DFT results

- GaTi12Zn3 (P4/mmm, #123): DFT (r2SCAN) orbital-resolved DOS at EF for Ti 3d (eV⁻¹ per Ti atom) 1.00, orbital-resolved DOS at EF for Zn 3d (eV⁻¹ per Zn atom) 0.020, orbital-resolved DOS at EF for Ga 4s (eV⁻¹ per Ga atom) 0.006, orbital-resolved DOS at EF for Ga 4p (eV⁻¹ per Ga atom) 0.084